First-principles data

a-InGaZnO<sub>4</sub> (cooling rate 270 K/ps), Zn atom (bonded to 4 O and 1 H; to 4 O without the defect; 1.72 Å from the defect) at an O vacancy holding two H (charge +2; as one H on metal and a hydroxyl; the missing O was bonded to 3 Zn; nearest metals Zn at 1.8 Å, Zn at 2.2 Å, Zn at 2.5 Å, Zn at 3.2 Å and In at 3.7 Å) by DFT-r2SCAN (remark: such values missed their lab check; a learned potential made the glass) -> ⁶⁷Zn quadrupole coupling constant (C_Q) 12.3 MHz, EFG asymmetry parameter η 0.82